DFT results

TlLiKBr3 (P2_1/m, No. 11) | r2SCAN+rVV10 shifted to the HSE06 gap | n (λ = 589 nm, E at 20° to c): 1.81 | refractive index along the b axis at 589 nm: 1.83 | refractive index n at 25° from [100] (λ = 589 nm): 1.87
C32H26N2 (P-1, No. 2) | r2SCAN+rVV10 shifted to the HSE06 gap | refractive index n at 51° from [100] (λ = 589 nm): 1.75 | refractive index n at 55° from [100] (λ = 589 nm): 1.95 | n (λ = 589 nm, E at 35° to c): 2.20
Cs2GeTe4 (Pnma, No. 62) | r2SCAN+rVV10 shifted to the HSE06 gap | refractive index na at 589 nm: 3.30 | refractive index along the b axis at 589 nm: 3.05 | refractive index n in the crystallographic c direction at λ = 589 nm: 3.16
NiNaF4 (P2_1/c, No. 14) | r2SCAN+U shifted to the HSE06 gap | n (λ = 589 nm, E at 46° to c): 1.66 | refractive index along the b axis at 589 nm: 1.74 | refractive index n at 30° from [100] (λ = 589 nm): 1.76
FrSbTeO6 (Imma) | r2SCAN shifted to the HSE06 gap | refractive index na at 589 nm: 1.94 | refractive index along the b axis at 589 nm: 1.93 | refractive index n in the crystallographic c direction at λ = 589 nm: 1.93
C13H10ClNO3S (P-1, No. 2) | r2SCAN+rVV10 shifted to the HSE06 gap | refractive index n at 48° from [100] (λ = 589 nm): 1.73 | n (λ = 589 nm, E at 30° to c): 1.82 | n (λ = 589 nm, E at 60° to c): 1.97
SrLuGe4N7 (P63mc) | r2SCAN shifted to the HSE06 gap | ordinary index no at 589 nm (E ⊥ c): 2.30 | refractive index n in the crystallographic c direction at λ = 589 nm: 2.32
AgCaP (Pnma, No. 62) | r2SCAN shifted to the HSE06 gap | refractive index na at 589 nm: 4.03 | refractive index along the b axis at 589 nm: 3.79 | refractive index n in the crystallographic c direction at λ = 589 nm: 4.65
SnCuNa3Se4 (P2_1/c, No. 14) | r2SCAN+rVV10 shifted to the HSE06 gap | index of refraction at 589 nm almost perpendicular to the ab-plane: 2.56 | refractive index along the b axis at 589 nm: 2.88 | refractive index n at 9° from [100] (λ = 589 nm): 2.94
TiNa2CsCl6 (P1, No. 1) | r2SCAN+U+rVV10 shifted to the HSE06 gap | refractive index n at 28° from [100] (λ = 589 nm): 1.72 | refractive index at 589 nm for light polarized at 24° to b: 1.73 | n (λ = 589 nm, E at 54° to c): 1.74
V5O12 (C2, No. 5) | r2SCAN+U shifted to the HSE06 gap | refractive index n at 28° from [100] (λ = 589 nm): 2.15 | refractive index along the b axis at 589 nm: 2.24 | n (λ = 589 nm, E at 48° to c): 2.29
RbLiZrBr6 (P-31c) | r2SCAN+rVV10 shifted to the HSE06 gap | ordinary index no at 589 nm (E ⊥ c): 1.90 | refractive index n in the crystallographic c direction at λ = 589 nm: 1.89
Mn6MgSr8O20 (P1, No. 1) | r2SCAN+U shifted to the HSE06 gap | refractive index at 589 nm for light polarized at 5° to b: 2.17 | refractive index n at 34° from [100] (λ = 589 nm): 2.19 | n (λ = 589 nm, E at 22° to c): 2.27
CuSe2O5 (C2/c) | r2SCAN+rVV10 shifted to the HSE06 gap | refractive index along the b axis at 589 nm: 1.98 | n(589 nm) for E ⊥ bc: 1.99 | refractive index n in the crystallographic c direction at λ = 589 nm: 2.08
C11H14O8 (P2_1, No. 4) | r2SCAN+rVV10 shifted to the HSE06 gap | n (λ = 589 nm, E at 39° to c): 1.52 | refractive index n at 29° from [100] (λ = 589 nm): 1.55 | refractive index along the b axis at 589 nm: 1.61
C17H13NO2 (P21) | r2SCAN+rVV10 shifted to the HSE06 gap | refractive index n at 37° from [100] (λ = 589 nm): 1.76 | refractive index along the b axis at 589 nm: 2.14 | n (λ = 589 nm, E at 49° to c): 2.26
Mg4RbSb3 (P4/mmm, No. 123) | r2SCAN+rVV10 shifted to the HSE06 gap | ordinary index no at 589 nm (E ⊥ c): 3.33 | refractive index n in the crystallographic c direction at λ = 589 nm: 3.45
CeNF (R-3m, No. 166) | r2SCAN shifted to the HSE06 gap | ordinary index no at 589 nm (E ⊥ c): 3.34 | refractive index n in the crystallographic c direction at λ = 589 nm: 3.12
Ag2NaK3As2 (Pm, No. 6) | r2SCAN+rVV10 shifted to the HSE06 gap | n (λ = 589 nm, E at 36° to c): 2.90 | refractive index n at 48° from [100] (λ = 589 nm): 3.62 | refractive index along the b axis at 589 nm: 4.36
Na3Ca3IO8 (R-3m) | r2SCAN shifted to the HSE06 gap | ordinary index no at 589 nm (E ⊥ c): 1.74 | refractive index n in the crystallographic c direction at λ = 589 nm: 1.71
SrGa2O7B2 (R32, No. 155) | r2SCAN shifted to the HSE06 gap | ordinary index no at 589 nm (E ⊥ c): 1.59 | refractive index n in the crystallographic c direction at λ = 589 nm: 1.57
HfS2 (R-3m, No. 166) | r2SCAN+rVV10 shifted to the HSE06 gap | ordinary index no at 589 nm (E ⊥ c): 3.21 | refractive index n in the crystallographic c direction at λ = 589 nm: 2.70; vs observed: HfS2 (P-3m1): refractive index = 2.49
ScCsCl2F2 (P4/mmm, No. 123) | r2SCAN+rVV10 shifted to the HSE06 gap | ordinary index no at 589 nm (E ⊥ c): 1.61 | refractive index n in the crystallographic c direction at λ = 589 nm: 1.72
Bi2ZnRa2 (Ibam, No. 72) | r2SCAN shifted to the HSE06 gap + SOC | refractive index na at 589 nm: 3.49 | refractive index along the b axis at 589 nm: 3.17 | refractive index n in the crystallographic c direction at λ = 589 nm: 3.79